DFT-LDA gives CoNiSi4 in R-3m a mean density of states in a window of roughly ±0.2 eV centred on E_F of 0.171 states/eV per atom.